Simulation summary

According to PBEsol, an interstitial O atom at the asymmetrical (3 -4 0)/(2 -11 10) boundary of a Σ75 (52.2°) bicrystal of CsCl-type RuAl (ML-potential energy ranking 16 of 127 (1 = lowest energy), solute loading 0.75 atoms per nm²) (remark: not checked against measurements) has an energy of segregation from the most favourable site in bulk RuAl (negative if exothermic) of -0.97 eV.